DFT results

Calculations on the band of the rock of CH3 bonded to Si (mixed with the antisymmetric Si-C stretch of CH3 bonded to Si; the 3rd highest in wavenumber of 3 such; 2 modes per cell) at the reacting site after the step O-H* + SiMe3(NMe2) → O-SiMe3* + HNMe2 on α-cristobalite SiO2(101) with a trimethylsiloxy grafting density of 2.4 nm⁻² and 2.4 OH groups per nm² (A_cell = 1.6 nm²) with rev-vdW-DF2 (remark: not checked against measurements; one of several forms of this termination; the product may have lower forms; less sure, as it couples to atoms that were held) yield an infrared intensity (per cell, field normal to the surface) of 0.7 km/mol.